crystal  symmetry  method  formation energy [eV/atom]
FeZrF₆  #71  r2SCAN+U  -3.47
KBa₂BiI₂  #166  r2SCAN+rVV10  -1.60
LiYZr₁₅O₃₀  #1  r2SCAN  -3.56
NaLiCa2Mn2V4(PO4)6  P1  r2SCAN+U  -2.63
BaEr₃Co₇Si₇  #129  r2SCAN  -0.71
Ag3Zn8GaAl4Te16  P-4m2  HSEsol  -0.47
K2In2Te3  Fmm2  r2SCAN+rVV10  -0.71
CaPb2O2Br2  C2/m  r2SCAN+rVV10  -1.80
Ta₂PdTe₄  #164  r2SCAN+rVV10  -0.29
Ti₃SnO  #63  r2SCAN  -1.31
NiPbBi₂  #62  PBEsol  -0.08
HfS₂  #164  r2SCAN  -1.80
Ca₃C₁₂BrF  #156  r2SCAN+rVV10  -0.60
La₂BiSe  #166  r2SCAN+rVV10  -1.77
La₂FeGaO₆  #14  HSE06  -2.76
NdHTe  #129  r2SCAN+rVV10  -1.32